First-principles data

[r²SCAN+rVV10 on rescaled rev-vdW-DF2 geometries] Ir in place of one Si atom 3.1 Å below the Si-terminated C54-TiSi2(111) surface, axes a < b < c (remark: the same calculation in rev-vdW-DF2 missed its lab check on pure metals; the clean surface is partly reconstructed): substitution energy (Ir taken from solid Ir, Si returned to solid Si) = 0.18 eV, segregation energy (from the like site 4.4 Å deep, negative if this site is favored) = -0.32 eV